RPBE ΔSCF on r2SCAN+rVV10 geometries run on clean Ir(111), surface Ir atom (bonded to 9 Ir, and to Hf of the adsorbate; 0.1 Å above the adsorbate-free surface's top heavy atom) beside the adsorbed product of the step Hf(NMe2)4 → Hf(NMe2)3* + NMe2*, adsorbed at an areal density of 0.98/nm² (remark: its lab check passed, but had no case like this; the product may have lower forms) finished: core-level Ir 4f7/2 binding energy (from the Fermi level, calibrated to one measured line) = 60.37 eV, core-level Ir 4f7/2 binding-energy shift (relative to the substrate's own line) = -0.44 eV